- Mg5ZrTa3 [C2/m, monoclinic], 43% unlike-species pairs, C2/m ordering: r2SCAN density 6.773 g/cm³, mean distance to the nearest neighbour 2.850 Å, lattice constant a 10.78 Å, lattice constant b 10.19 Å, lattice constant c 7.145 Å, β of the conventional cell 109.3 °
- LaSmBiO2 [P4/mmm, tetragonal]: PBEsol density 7.888 g/cm³, mean distance to the nearest neighbour 2.579 Å, lattice constant a 3.966 Å, lattice constant c 14.19 Å, mean distance from the Sm site to its 4 nearest neighbours 2.304 Å
- Yb4SiSe3 [I4/mmm]: PBEsol density 8.467 g/cm³, mean distance to the nearest neighbour 2.859 Å, lattice constant a 5.719 Å, lattice constant c 11.48 Å, mean distance from the Yb site to its 6 nearest neighbours 2.863 Å
- MnBO3 [R-3c, rhombohedral]: PBEsol density 4.265 g/cm³, mean distance to the nearest neighbour 1.512 Å, lattice constant a 4.608 Å, lattice constant c 14.45 Å, mean distance from the Mn site to its 6 nearest neighbours 2.016 Å
- Pt2Tl3 [P-3m1]: r2SCAN density 14.92 g/cm³, mean distance to the nearest neighbour 2.805 Å, lattice constant a 4.794 Å, lattice constant c 5.608 Å, mean distance from the Tl site to its first shell of neighbours 3.081 Å
- AgIrRh4Ni2Al8 [Imm2]: r2SCAN density 8.167 g/cm³, mean distance to the nearest neighbour 2.548 Å, lattice constant a 5.845 Å, lattice constant b 8.511 Å, lattice constant c 8.542 Å, mean distance from the Ag site to its 8 nearest neighbours 2.627 Å
- MnCoPt6 [P4mm]: PBEsol density 18.64 g/cm³, mean distance to the nearest neighbour 2.705 Å, lattice constant a 3.851 Å, lattice constant c 7.713 Å, mean distance from the Mn site to its 12 nearest neighbours 2.735 Å
- Mo2ZrSnS8 [P2/m, monoclinic]: r2SCAN+rVV10 density 4.431 g/cm³, mean distance to the nearest neighbour 2.419 Å, lattice constant a 5.829 Å, lattice constant b 6.984 Å, lattice constant c 6.064 Å, β of the conventional cell 91.66 °
- C5H6N2Se4 [P-1], at 6 GPa: r2SCAN+D3(BJ) density 3.769 g/cm³, mean distance to the nearest neighbour 1.299 Å, mean distance from the Se site to its first shell of neighbours 1.782 Å
- Cd2CoHgTe4 [Pmm2, orthorhombic]: r2SCAN density 6.277 g/cm³, mean distance to the nearest neighbour 2.716 Å, lattice constant a 4.523 Å, lattice constant b 9.077 Å, lattice constant c 6.409 Å, mean distance from the Co site to its 4 nearest neighbours 2.618 Å
- HgPbZn2S3Se [Cm, monoclinic]: HSE06 density 5.576 g/cm³, mean distance to the nearest neighbour 2.441 Å, lattice constant a 15.15 Å, lattice constant b 4.034 Å, lattice constant c 8.174 Å, β of the conventional cell 121.7 °
- MnAg8Cu2 [C2/m, monoclinic]: r2SCAN density 9.781 g/cm³, mean distance to the nearest neighbour 2.748 Å, lattice constant a 14.36 Å, lattice constant b 4.031 Å, lattice constant c 6.406 Å, β of the conventional cell 106.9 °
- OsP6O12 [R-3]: r2SCAN+D3(BJ) density 3.513 g/cm³, mean distance to the nearest neighbour 1.629 Å, lattice constant a 10.14 Å, lattice constant c 9.040 Å, mean distance from the P site to its 7 nearest neighbours 2.433 Å
- Pb3SiO [Pm-3m, cubic]: r2SCAN density 9.035 g/cm³, mean distance to the nearest neighbour 2.688 Å, lattice constant a 4.964 Å, mean distance from the Pb site to its 2 nearest neighbours 2.482 Å
- V11Cu [Immm, orthorhombic]: r2SCAN density 6.587 g/cm³, mean distance to the nearest neighbour 2.498 Å, lattice constant a 4.317 Å, lattice constant b 5.945 Å, lattice constant c 12.26 Å, mean distance from the Cu site to its 8 nearest neighbours 2.618 Å
- ordered PbS0.5Te0.5 [R3m, rhombohedral], 38% unlike-species pairs, R3m ordering: HSE06 density 7.871 g/cm³, mean distance to the nearest neighbour 3.079 Å, lattice constant a 4.407 Å, lattice constant c 86.42 Å